Simulation summary

| Compound | Symmetry | Theory | Result |
|---|---|---|---|
| vanadium diselenide (VSe2) | Cmce, #64 | r2SCAN+rVV10 | c-axis hole effective mass 1.5 m0; hole effective mass along the a axis 1.7 m0; hole mass along the b-axis 2.2 m0 |
| dichlorodifluoromethane (CCl2F2) | Fdd2, #43 | r2SCAN+rVV10 | hole effective mass along the a axis 5.0 m0; c-axis hole effective mass 20 m0; hole mass along the b-axis 36 m0 |
| Cs1 Rb1 S3 Si1 | C2/m, #12 | r2SCAN+rVV10 | hole mass 4° off the a-axis 3.2 m0; hole mass along the b-axis 9.4 m0; effective mass of holes at 4° to the ab-plane normal 13 m0 |
| Ca1 Cd1 H1 P1 | P6_3mc, #186 | r²SCAN | basal-plane hole effective mass 0.73 m0; c-axis hole effective mass 0.52 m0 |